First-principles data

Task: estimate the HSE06 hybrid DFT result for a vacancy of Y in cubic Y2O3 (space group Ia-3) (charge +2, spin 3/2, on the Y site with 6 O at a mean 2.28 Å, about C2 symmetry, nucleus: Y with 6 O at 2.22 to 2.32 Å, 2.29 Å from the atom with the most spin, mean of 2 alike) (remark: the state is in doubt; the ground state is unsure; the isotropic part lacks core polarization).
Answer: yttrium-89 principal hyperfine coupling closest to zero 2.07 MHz, intermediate-magnitude principal component of A(⁸⁹Y) 2.16 MHz and ⁸⁹Y principal hyperfine coupling constant (largest in magnitude) 2.37 MHz